According to PET-OMat-S (machine-learned potential), V substituting for Ge in orthorhombic ZnGeN2 in Pna21 (1 in 8) has a substitution energy E_sub of -0.88 eV. According to DFT-r2SCAN, ordered Hf0.25Ti0.75Au in Fmm2, No. 42 has a B0 of 145 GPa.